{"formula": "Sc2Ag3", "sg": "I4/mmm", "case": "point defect Cu_Ag (next to 9 Ag and 5 Sc), 1 in 15", "xc": "TASK", "density of states within about 0.4 eV of the Fermi energy [states/eV per atom]": 0.536}
{"formula": "B2 RhGa", "sg": "Pm-3m", "case": "neutral point defect V_Ga, 32-atom cell", "xc": "PBEsol", "density of states within about 0.4 eV of the Fermi energy [states/eV per atom]": 0.250}
{"formula": "δ′-NbN", "case": "point defect F_N, 1 in 18", "xc": "PBEsol", "density of states within about 0.4 eV of the Fermi energy [states/eV per atom]": 0.259}
{"formula": "Zr3NbTi2Ge4", "sg": "Amm2", "xc": "r2SCAN", "density of states within about 0.4 eV of the Fermi energy [states/eV per atom]": 0.708, "enthalpy of mixing ΔH_mix from the P4/mbm end members Zr2TiGe2 and Nb2TiGe2 [meV atom⁻¹]": 9.195}
{"formula": "K2IrBr6", "sg": "Fm-3m", "case": "neutral point defect K_i, 36-atom cell", "xc": "MS-B86bl", "density of states within about 0.4 eV of the Fermi energy [states/eV per atom]": 0.700}
{"formula": "FeInGaO4", "sg": "Imma", "xc": "r2SCAN", "density of states within about 0.4 eV of the Fermi energy [states/eV per atom]": 0.118, "spin polarisation near the Fermi level [%]": -87.69, "maximum atom-resolved spin moment [Bohr magnetons]": 3.593}
{"formula": "TiNb7Al4C4", "sg": "P3m1", "case": "point defect Mo_Nb (site 3 of 7), 14.3% Mo", "xc": "r²SCAN+D3(BJ)-ATM+SOC", "density of states within about 0.4 eV of the Fermi energy [states/eV per atom]": 0.369}
{"formula": "CuBi", "case": "point defect Sb_Bi (11-fold site) in a sheet, 1 in 16", "xc": "r²SCAN+SOC", "remark": "doubtful", "density of states within about 0.4 eV of the Fermi energy [states/eV per atom]": 0.280}